zinc blende GaAs, gallium-on-arsenic antisite defect, charge +1, spin 3/2, about Td symmetry, nucleus: As with 4 Ga at 2.45 Å, 8.03 Å from the atom with the most spin, mean of 12 alike / DD-PBE0 on HSE06 geometries (remark: the ground state is unsure) / quadrupole coupling eQVzz/h of ⁷⁵As: 4.54 MHz / net spin on the atom (in its Voronoi cell): 0.018 electrons